Calculated properties

Crystal & Case & Method & Remark & Mean S-Ir ICOHP for added S bonded to 3 Ir [eV] & ICOBI_avg (S–Ir) for added S with 3 S–Ir bonds \\
\hline
initially bare Ir(111), after adsorbing 11.8 S per nm² & 0.76 nm² cell & r2SCAN+rVV10 & a rebuilt layer, which a real surface needn't reach; from a provisional projection & -3.29 & 0.52 \\